Computed values

bare (110) face of molybdenum, reaction Si(nPr)Cl3 → SiC3H7* + Cl* + Cl* + Cl* (in which further bonds part too; Si(nPr)Cl3 = trichloro(propyl)silane), surface cell area 1.12 nm², p = 10 Pa; transition-state theory on r²SCAN+rVV10 (remark: this method missed its lab check on sticking probabilities; an upper limit; no saddle was found); lg of the reactive collision probability at the surface at 250 °C 0.0
clean TiN (100) facet, reaction [C4H11O3Si]* + Ru(tmm)(CO)3 → [C4H11O3Si]Ru(tmm)(CO)2* + CO (Ru(tmm)(CO)3 = tricarbonyl(trimethylenemethane)ruthenium) at a full inhibitor layer of butyltrihydroxysilane (bound by Si(nBu)(OH)3 → SiC4H11O3* + ½ H2; 5.6 per nm²), surface cell area 1.78 nm², p = 10 Pa; transition-state theory on r²SCAN+rVV10 (remark: not checked against measurements; from a constrained structure, not a true saddle; with estimated vibrations); lg of the reactive collision probability at the surface at 250 °C -81.3